Calculated properties

Pu2Pt2Sn [P4/mbm]
functional: GGA-PBEsol
density of states within about 0.2 eV of the Fermi energy: 2.957 states/eV per atom
near-EF spin polarization: 86.96 %
largest local spin magnetic moment μ_spin: 4.684 Bohr magnetons

In2AlSb3 [I4/mmm], -3% uniaxial strain along [110]
functional: GGA-PBEsol
density of states within about 0.2 eV of the Fermi energy: 0.540 states/eV per atom
strain-induced change in total energy: 9.836 meV per atom
longitudinal stress in uniaxial tension (+) or compression (−): -4.165 GPa

Al₃MgRh₄ [Cmmm], biaxially strained by +1.5% in the (001) plane
functional: r²SCAN
density of states within about 0.2 eV of the Fermi energy: 0.177 states/eV per atom
strain-induced change in total energy: 6.687 meV per atom
half-trace of the in-plane stress tensor (compression negative): 5.357 GPa

Zr8W [I4/mmm], -1% biaxial strain in the (001) plane
functional: GGA-PBEsol
density of states within about 0.2 eV of the Fermi energy: 1.554 states/eV per atom
strain-induced change in total energy: 1.466 meV per atom
half-trace of the in-plane stress tensor (compression negative): -1.006 GPa

ordered NbW₀.₅Mo₀.₅ [P4/mmm]
functional: TASK
density of states within about 0.2 eV of the Fermi energy: 0.556 states/eV per atom
mean carrier speed at the Fermi energy: 7.921 10⁵ m/s

VSnS2Se2 [Pm], +1.5% biaxial strain in the (100) plane
functional: DFT-LDA
density of states within about 0.2 eV of the Fermi energy: 0.520 states/eV per atom
near-EF spin polarization: 17.16 %
largest local spin magnetic moment μ_spin: 0.510 Bohr magnetons
strain-induced change in total energy: 3.606 meV per atom
half-trace of the in-plane stress tensor (compression negative): 1.805 GPa

ordered Ba₀.₅Ca₀.₅Ta₀.₅Nb₀.₅O₃ [F4̄3m]
functional: optB88-vdW
density of states within about 0.2 eV of the Fermi energy: 0.282 states/eV per atom

AgPdSn₆ [P1̄]
functional: GGA-PBEsol
density of states within about 0.2 eV of the Fermi energy: 0.427 states/eV per atom

Fe₇Hf₂ [C2/m], +1.12% [100]/[010] shear strain
functional: r²SCAN
density of states within about 0.2 eV of the Fermi energy: 0.548 states/eV per atom
near-EF spin polarization: -15.72 %
largest local spin magnetic moment μ_spin: 2.644 Bohr magnetons
strain-induced change in total energy: 0.470 meV per atom
shearing stress: 0.961 GPa

Co₄Ga₃Ge [R3̄m], with the lattice vectors of Co₄Ga₃Sn
functional: MVS
density of states within about 0.2 eV of the Fermi energy: 0.506 states/eV per atom
near-EF spin polarization: 6.83 %
largest local spin magnetic moment μ_spin: 0.755 Bohr magnetons

SiW₂ [P3̄1m]
functional: MS2
density of states within about 0.2 eV of the Fermi energy: 0.407 states/eV per atom

AgCu₄In₃ [P3m1]
functional: GGA-PBEsol
remark: doubtful
density of states within about 0.2 eV of the Fermi energy: 0.329 states/eV per atom

N₂Sc₃Sn₂Ti [P3m1], biaxially strained by +1.6% in the (0001) plane
functional: HSE
density of states within about 0.2 eV of the Fermi energy: 0.332 states/eV per atom
strain-induced change in total energy: 7.412 meV per atom
half-trace of the in-plane stress tensor (compression negative): 4.474 GPa

InLa₂Te [Cmcm]
functional: GGA-PBEsol
density of states within about 0.2 eV of the Fermi energy: 0.750 states/eV per atom

SrMg2Cu [Cmcm]
functional: LAK
remark: doubtful: the k-mesh, or the interpolation on it, may be too coarse
density of states within about 0.2 eV of the Fermi energy: 0.501 states/eV per atom

Ca2AuCu4As3 [P-4m2], +1.2% biaxial strain in the (001) plane
functional: GGA-PBEsol
density of states within about 0.2 eV of the Fermi energy: 0.335 states/eV per atom
half-trace of the in-plane stress tensor (compression negative): 1.245 GPa

CaGa₂YZn₂ [P3̄m1], (0001) biaxial strain, ε∥ = +2%, ε⊥ = 0
functional: r2SCAN-L
density of states within about 0.2 eV of the Fermi energy: 0.394 states/eV per atom

CuSb₂Sn [I4̄2d], (001) biaxial strain, ε∥ = +1.5%, ε⊥ = 0
functional: DFT-LDA
density of states within about 0.2 eV of the Fermi energy: 0.535 states/eV per atom

Al₈Cr [I4/mmm]
functional: r²SCAN
density of states within about 0.2 eV of the Fermi energy: 0.466 states/eV per atom
near-EF spin polarization: 5.45 %
largest local spin magnetic moment μ_spin: 3.096 Bohr magnetons

Mn₂NbTe₆ [C2/m], biaxially strained by +1.6% in the (010) plane
functional: vdW-DF-cx
density of states within about 0.2 eV of the Fermi energy: 0.555 states/eV per atom
near-EF spin polarization: -26.44 %
largest local spin magnetic moment μ_spin: 2.744 Bohr magnetons

ordered SrMn₂Sn₀.₅Si₁.₅ [Amm2]
functional: BEEF-vdW
density of states within about 0.2 eV of the Fermi energy: 0.495 states/eV per atom
near-EF spin polarization: 0.36 %
largest local spin magnetic moment μ_spin: 2.109 Bohr magnetons

Re₄SiV₃ [Pmmm]
functional: GGA-PBEsol
density of states within about 0.2 eV of the Fermi energy: 0.527 states/eV per atom

YCoRuGe2 [I-4m2]
functional: GGA-PBEsol
density of states within about 0.2 eV of the Fermi energy: 0.441 states/eV per atom

Ni₂Sb₂Sm [I4/mmm]
functional: r2SCAN+SOC
remark: not the ground state
density of states within about 0.2 eV of the Fermi energy: 1.075 states/eV per atom
largest local spin magnetic moment μ_spin: 5.352 Bohr magnetons
maximum magnitude of the site-projected orbital moment: 0.715 Bohr magnetons